Computed values

Crystal	Case	Theory	Remark	Passivation reaction energy (negative if exothermic) exchanging atoms with N2 molecules and O2 molecules (Fermi level at mid-gap of amorphous InGa3Zn2O8) [eV]
V_O with 2 N substituting for 2 adjacent O, near the amorphous Al2O3/amorphous InGa3Zn2O8 interface	a-InGa3Zn2O8 side of interface 1, d = 0.3 Å	HSE06 hybrid DFT	one site in one model; includes a wider rearrangement of the stack; a lower structure may be missing; involves a charge at which two N have bonded as N2 or its anion; the defect moves or rebonds away from this site; an unsure charge correction; not checked against measurements	6.48